Calculated properties

[optB88-vdW] PtRhCu₂ in No. 160: density of electronic states g(E) within roughly 0.2 eV on either side of the Fermi level = 1.119 states/eV per atom, Fermi velocity averaged over the Fermi surface = 3.269 10⁵ m/s